When interstitial H near the h-BN/monolayer WSe2 interface (0.5 Å into the monolayer WSe2 from interface 2, bonded to 1 N at charge +1, bonded to 1 B at charge -1) is calculated with HSE06+D3(BJ) (remark: one site in one model; this method missed its lab check), the 183W isotropic hyperfine interaction at the main spin-bearing atom, charge state 0 is 31.7 MHz.